Na–Re pair (neutral atoms, isolated), zero of energy at infinitely separated atoms, lowest electronic state obtained by scalar-relativistic Hartree-Fock (remark: not checked against measurements; lacks spin-orbit coupling, which matters here) → interaction energy at a separation of 0.9 Å 152.6 eV, interaction energy at a separation of 1 Å 101.3 eV, interaction energy at a separation of 1.1 Å 67.71 eV, interaction energy at a separation of 1.2 Å 46.08 eV, interaction energy at a separation of 1.3 Å 31.77 eV, interaction energy at a separation of 1.4 Å 22.18 eV
Cl–Ir pair (neutral atoms, isolated), zero of energy at infinitely separated atoms, lowest electronic state obtained by scalar-relativistic PBE0 (remark: not checked against measurements; lacks spin-orbit coupling, which matters here) → interaction energy at a separation of 1.6 Å 3.305 eV, interaction energy at a separation of 1.8 Å -1.656 eV, interaction energy at a separation of 2 Å -3.214 eV
H–Ga pair (neutral atoms, isolated), zero of energy at infinitely separated atoms, lowest electronic state obtained by scalar-relativistic ωB97M-V (remark: not checked against measurements) → interaction energy at a separation of 1.2 Å -0.856 eV, interaction energy at a separation of 1.3 Å -1.879 eV
Cu–Bi pair (neutral atoms, isolated), zero of energy at infinitely separated atoms, lowest electronic state obtained by scalar-relativistic LDA (remark: not checked against measurements) → interaction energy at a separation of 0.35 Å 8405.3 eV, interaction energy at a separation of 0.4 Å 5778.1 eV, interaction energy at a separation of 0.45 Å 4092.0 eV, interaction energy at a separation of 0.5 Å 2935.5 eV, interaction energy at a separation of 0.6 Å 1547.6 eV, interaction energy at a separation of 0.7 Å 867.4 eV
Kr–Ba pair (neutral atoms, isolated), zero of energy at infinitely separated atoms, lowest electronic state obtained by scalar-relativistic MP2 (remark: not checked against measurements) → interaction energy at a separation of 0.9 Å 391.7 eV, interaction energy at a separation of 1 Å 265.7 eV, interaction energy at a separation of 1.1 Å 186.1 eV, interaction energy at a separation of 1.2 Å 132.7 eV, interaction energy at a separation of 1.3 Å 94.92 eV, interaction energy at a separation of 1.4 Å 68.77 eV
Cu–Kr pair (neutral atoms, isolated), zero of energy at infinitely separated atoms, lowest electronic state obtained by scalar-relativistic PBE0 (remark: not checked against measurements) → interaction energy at a separation of 1.2 Å 44.33 eV, interaction energy at a separation of 1.3 Å 28.59 eV, interaction energy at a separation of 1.4 Å 18.41 eV, interaction energy at a separation of 1.5 Å 11.81 eV, interaction energy at a separation of 1.6 Å 7.549 eV, interaction energy at a separation of 1.8 Å 3.076 eV
He–V pair (neutral atoms, isolated), zero of energy at infinitely separated atoms, lowest electronic state obtained by scalar-relativistic MP2 (remark: not checked against measurements; less sure, as one determinant describes the pair poorly) → interaction energy at a separation of 0.07 Å 5907.6 eV
isolated neutral Sr–Sr diatomic system, zero of energy at infinitely separated atoms, lowest electronic state obtained by scalar-relativistic CCSD(T) (remark: not checked against measurements) → interaction energy at a separation of 2.8 Å 2.393 eV, interaction energy at a separation of 3 Å 1.804 eV, interaction energy at a separation of 3.25 Å 1.087 eV, interaction energy at a separation of 3.5 Å 0.561 eV, interaction energy at a separation of 3.75 Å 0.241 eV, interaction energy at a separation of 4 Å 0.059 eV
S–Ti pair (neutral atoms, isolated), zero of energy at infinitely separated atoms, lowest electronic state obtained by scalar-relativistic Hartree-Fock (remark: not checked against measurements) → interaction energy at a separation of 1 Å 75.42 eV, interaction energy at a separation of 1.1 Å 49.62 eV, interaction energy at a separation of 1.2 Å 33.08 eV, interaction energy at a separation of 1.3 Å 22.04 eV, interaction energy at a separation of 1.4 Å 13.98 eV, interaction energy at a separation of 1.5 Å 8.550 eV
an isolated pair of neutral Zn and Xe atoms, lowest electronic state found, relative to the separate atoms by scalar-relativistic ωB97M-V (remark: not checked against measurements) → interaction energy at a separation of 0.7 Å 769.7 eV, interaction energy at a separation of 0.8 Å 467.7 eV, interaction energy at a separation of 0.9 Å 285.9 eV, interaction energy at a separation of 1 Å 178.4 eV, interaction energy at a separation of 1.1 Å 114.8 eV, interaction energy at a separation of 1.2 Å 76.06 eV
He–S pair (neutral atoms, isolated), zero of energy at infinitely separated atoms, lowest electronic state obtained by scalar-relativistic LDA (remark: not checked against measurements) → interaction energy at a separation of 2 Å 0.323 eV, interaction energy at a separation of 2.2 Å 0.118 eV, interaction energy at a separation of 2.4 Å 0.027 eV, interaction energy at a separation of 2.6 Å -0.010 eV, interaction energy at a separation of 2.8 Å -0.020 eV
Co–Ir pair (neutral atoms, isolated), zero of energy at infinitely separated atoms, lowest electronic state obtained by scalar-relativistic LDA (remark: not checked against measurements) → interaction energy at a separation of 0.35 Å 7406.9 eV, interaction energy at a separation of 0.4 Å 5000.9 eV, interaction energy at a separation of 0.45 Å 3495.2 eV, interaction energy at a separation of 0.5 Å 2509.4 eV, interaction energy at a separation of 0.6 Å 1339.9 eV, interaction energy at a separation of 0.7 Å 723.2 eV